DFT results

Sc2SbTe5 (C2/m, no. 12)
functional: r²SCAN+rVV10
heat of formation: -0.92 eV per atom

Ca7B2 (P2/m, no. 10)
functional: r2SCAN meta-GGA
heat of formation: -0.07 eV per atom

SnIrS4 (P21/m, no. 11)
functional: r²SCAN+rVV10
heat of formation: -0.52 eV per atom

FeCo3 (P4/mmm)
functional: r2SCAN meta-GGA
heat of formation: -0.10 eV per atom

Zr2Ir3Pt3 (P4mm)
functional: r2SCAN meta-GGA
heat of formation: -0.96 eV per atom

NbGe3 (P21/c, no. 14)
functional: r2SCAN meta-GGA
heat of formation: -0.16 eV per atom

Al2TiO5 (C2/c), no spin
functional: r2SCAN meta-GGA
heat of formation: -3.29 eV per atom
expt.: Al2TiO5 (Cmcm): formation enthalpy = -629.9 kcal/mol, or -3.414 eV/atom (298 K)

Rh3Zn9As7 (P1, no. 1), no spin
functional: r²SCAN+rVV10
heat of formation: -0.22 eV per atom

Cs3PrN2 (P-421m, no. 113)
functional: r2SCAN meta-GGA
heat of formation: -0.50 eV per atom

Mg17In10O28(O2)4 (Cm)
functional: r2SCAN meta-GGA
heat of formation: -2.25 eV per atom

AuSnBO4 (P1, no. 1)
functional: r²SCAN+rVV10
heat of formation: -1.69 eV per atom

Ni4Sb5Te9 (C2/m), no spin
functional: r²SCAN+rVV10
heat of formation: -0.12 eV per atom

Nb3N (P-6m2)
functional: r2SCAN meta-GGA
heat of formation: -0.44 eV per atom

ScAgC (P4/mmm, no. 123)
functional: r2SCAN meta-GGA
heat of formation: -0.36 eV per atom

Mn3FePt2 (Cmmm, no. 65)
functional: r2SCAN meta-GGA
heat of formation: -0.48 eV per atom

inverse spinel MgGa2O4 (Imma, no. 74)
functional: r2SCAN meta-GGA
heat of formation: -2.39 eV per atom

Zn3VO5 (Pmn21)
functional: r²SCAN+U
heat of formation: -1.91 eV per atom

Ho4Ga2AlSi2 (C2/m, no. 12)
functional: r2SCAN meta-GGA
heat of formation: -0.72 eV per atom

InGeO (Fm-3m)
functional: r2SCAN meta-GGA
heat of formation: -0.63 eV per atom

PbLa2ThW4O14 (C2/m, no. 12)
functional: r²SCAN+U
heat of formation: -2.67 eV per atom

ScHf3N4 (Pm-3m, no. 221)
functional: r2SCAN meta-GGA
heat of formation: -2.01 eV per atom

pyrochlore AgSbO3
functional: r2SCAN meta-GGA
heat of formation: -1.15 eV per atom

CoFeSc2GaO7 (Pmma, no. 51)
functional: r²SCAN+U
heat of formation: -2.65 eV per atom

NiFeHfO5 (Cmc21, no. 36)
functional: r²SCAN+U
heat of formation: -2.17 eV per atom